1. HfZrO$_4$ (Pc), hydrogen–tungsten complex ($\mathrm{H_{i}}$–$\mathrm{W_{Hf}}$), total magnetic moment 1 μB for q = +2 and 2 μB for q = +1, metastable configuration at q = +2: r2SCAN meta-GGA (remark: the pair isn't bound at some charges; the host also self-traps holes; such energies were too low in their lab check) vertical emission energy for radiative capture of a hole by the defect in charge state +1 1.58 eV, vertical absorption energy for exciting a valence band electron to the defect at charge +2 3.20 eV
2. monoclinic HfO$_2$ (P2$_1$/c), vacancy–magnesium complex ($\mathrm{V_{O}}$–$\mathrm{Mg_{Hf}}$), oxygen site having 4 hafnium neighbours, mean distance 2.20 Å, excess of spin-up over spin-down worth 1 μB at charge -1 and 0 μB at charge -2, charge -1 relaxed to a metastable form: DD-r2SCAN (remark: such values missed their lab check) vertical emission energy for radiative electron capture at charge state -1 0.73 eV, vertical photoionization energy for electron emission from charge state -2 2.78 eV
3. monoclinic ZrO$_2$, nitrogen-for-oxygen substitution ($\mathrm{N_{O}}$), oxygen site having 3 zirconium neighbours, mean distance 2.09 Å, excess of spin-up over spin-down worth 1 μB at charge 0 and 0 μB at charge -1, charge -1 relaxed to a metastable form: HSE06 hybrid DFT (remark: one charge is never the lowest (negative U); such energies were too low in their lab check) vertical emission energy for radiative electron capture at charge state 0 2.08 eV, vertical photoionization energy for electron emission from charge state -1 4.39 eV
4. diamond cubic Si, gallium–gold complex ($\mathrm{Ga_{Si}}$–$\mathrm{Au_{Si}}$), total magnetic moment 2 μB for q = 0 and 1 μB for q = -1: HSE06 hybrid DFT (remark: the spin is unsure; such energies were too low in their lab check) vertical emission energy for radiative electron capture at charge state 0 0.33 eV, vertical photoionization energy for electron emission from charge state -1 0.63 eV, vertical emission energy for radiative capture of a hole by the defect in charge state -1 0.51 eV, vertical absorption energy for exciting a valence band electron to the defect at charge 0 0.81 eV
5. wurtzite GaN (P6$_3$mc), tin–manganese complex ($\mathrm{Sn_{Ga}}$–$\mathrm{Mn_{Ga}}$), total magnetic moment 4 μB for q = +1 and 5 μB for q = 0: DD-r2SCAN (remark: such values missed their lab check) vertical emission energy for radiative electron capture at charge state +1 1.59 eV, vertical photoionization energy for electron emission from charge state 0 2.96 eV, vertical emission energy for radiative capture of a hole by the defect in charge state 0 0.73 eV, vertical absorption energy for exciting a valence band electron to the defect at charge +1 2.10 eV
6. β-Ga$_2$O$_3$ (C2/m), hydrogen–carbon complex ($\mathrm{H_{i}}$–$\mathrm{C_{O}}$), at the O site with 3 Ga neighbors (average distance 1.91 Å), spin moment 1 μB in the 0 charge state and 0 μB in the -1 charge state: r2SCAN meta-GGA (remark: one charge is never the lowest (negative U); such energies were too low in their lab check) vertical emission energy for radiative electron capture at charge state 0 0.27 eV, vertical photoionization energy for electron emission from charge state -1 2.28 eV
7. zinc-blende ZnS, lead-for-zinc substitution ($\mathrm{Pb_{Zn}}$), total magnetic moment 1 μB for q = +1 and 0 μB for q = 0: HISS (remark: such values missed their lab check) vertical emission energy for radiative electron capture at charge state +1 2.00 eV, vertical photoionization energy for electron emission from charge state 0 2.98 eV, vertical emission energy for radiative capture of a hole by the defect in charge state 0 0.94 eV, vertical absorption energy for exciting a valence band electron to the defect at charge +1 1.92 eV
8. alpha-quartz SiO$_2$ (P3$_2$21), potassium–carbon complex ($\mathrm{K_{i}}$–$\mathrm{C_{O}}$), total magnetic moment 2 μB for q = +1 and 1 μB for q = 0, metastable configuration at q = +1: DD-r2SCAN (remark: such values missed their lab check) vertical emission energy for radiative electron capture at charge state +1 5.06 eV, vertical photoionization energy for electron emission from charge state 0 9.09 eV, vertical emission energy for radiative capture of a hole by the defect in charge state 0 1.49 eV, vertical absorption energy for exciting a valence band electron to the defect at charge +1 5.52 eV